DFT results

Calculations on a CsHg2GaSe4(100) slab (space group I222) (slab thickness = 13.3 Å) with LDA (remark: doubtful: it includes the strain energy of another functional's geometry) yield a surface energy per unit area of 0.5 J/m^2.
With r2SCAN, we obtain for a ScAuIn(11-20) slab (space group P63/mmc) (slab thickness = 9.5 Å) a surface energy per unit area of 1.2 J/m^2.
With HSE06, we obtain for an YTaN2O(010) slab (space group Pmc21) (slab thickness = 6.1 Å) a surface energy per unit area of 0.7 J/m^2.
With vdW-DF2, we obtain for the (10-10) surface of MoCo5 (space group P-62m) (7.5 Å film) (remark: doubtful: it includes the strain energy of another functional's geometry) a surface energy per unit area of 2.2 J/m^2.
With r2SCAN, we obtain for the (010) surface of Ni2Cu13 (space group P-1) (10.7 Å film) a surface energy per unit area of 1.9 J/m^2.
Calculations on a CdSn4Se5(100) slab (space group I4/mmm) (slab thickness = 8.4 Å) with PBEsol yield a surface energy per unit area of 0.3 J/m^2.
With PBEsol+SOC, we obtain for a BaMnAs2O8(100) slab (space group C2/m) (slab thickness = 4.0 Å) (remark: not the ground state; doubtful: it includes the strain energy of another functional's geometry) a surface energy per unit area of 1.1 J/m^2.
With HSE06, we obtain for a LaRh2P2(100) slab (space group P4/nmm) (slab thickness = 8.3 Å) (remark: doubtful: it includes the strain energy of another functional's geometry) a surface energy per unit area of 1.1 J/m^2.
With r2SCAN, we obtain for the (110) surface of YZr4Ru5 (space group P4/mmm) (4.6 Å film) a surface energy per unit area of 2.0 J/m^2.
Calculations on a Hf5In(10-10) slab (space group P-62m) (slab thickness = 18.8 Å) with r2SCAN+D3(BJ) (remark: doubtful: it includes the strain energy of another functional's geometry) yield a surface energy per unit area of 2.5 J/m^2.
Calculations on a CaZnGa3(100) slab (space group I4mm) (slab thickness = 8.3 Å) with PBEsol yield a surface energy per unit area of 0.9 J/m^2.
Calculations on an Y5ScN6(010) slab (space group C2/m) (slab thickness = 5.1 Å) with r2SCAN yield a surface energy per unit area of 2.7 J/m^2.
Calculations on the (111) surface of Ti6In2N (space group Fm-3m) (19.1 Å film) with PET-OMat-S (machine-learned potential) yield a surface energy per unit area of 1.5 J/m^2.
With SOGGA, we obtain for an Y2NiF8(110) slab (space group C2/m) (slab thickness = 16.5 Å) (remark: doubtful: it includes the strain energy of another functional's geometry) a surface energy per unit area of 1.0 J/m^2.
Calculations on a TlCuHfS3(110) slab (space group Cmcm) (slab thickness = 7.1 Å) with vdW-DF3-opt2 (remark: doubtful: it includes the strain energy of another functional's geometry) yield a surface energy per unit area of 0.7 J/m^2.
Calculations on the (001) surface of MgScPt (space group Pnma) (4.1 Å film) with LDA (remark: doubtful: it includes the strain energy of another functional's geometry) yield a surface energy per unit area of 1.2 J/m^2.
With PET-OMAD-S (machine-learned potential), we obtain for a CaSb(11-20) slab (space group R3m) (slab thickness = 9.7 Å) a surface energy per unit area of 0.7 J/m^2.
Calculations on a NbPd2(110) slab (space group I4/mmm) (slab thickness = 7.1 Å) with HSEsol (remark: doubtful: it includes the strain energy of another functional's geometry) yield a surface energy per unit area of 2.1 J/m^2.
With HSE06, we obtain for the (100) surface of Ti5Si (space group Cmmm) (3.9 Å film) (remark: doubtful: it includes the strain energy of another functional's geometry) a surface energy per unit area of 1.8 J/m^2.
With r2SCAN, we obtain for an YPt2Ga(10-10) slab (space group P63/mmc) (slab thickness = 11.3 Å) a surface energy per unit area of 1.8 J/m^2.
Calculations on the (101) surface of BaMg2Bi2 (space group I4/mmm) (8.8 Å film) with HISS (remark: doubtful: it includes the strain energy of another functional's geometry) yield a surface energy per unit area of 0.5 J/m^2.
With HSE06, we obtain for a TaWN2(11-20) slab (space group P3m1) (slab thickness = 6.0 Å) (remark: doubtful: it includes the strain energy of another functional's geometry) a surface energy per unit area of 1.1 J/m^2.
With HISS, we obtain for the (010) surface of Ti2VSi3 (space group Amm2) (5.6 Å film) (remark: doubtful: it includes the strain energy of another functional's geometry) a surface energy per unit area of 2.4 J/m^2.
With AM05, we obtain for a CuInSn2(110) slab (space group P4/mmm) (slab thickness = 11.3 Å) a surface energy per unit area of 0.5 J/m^2.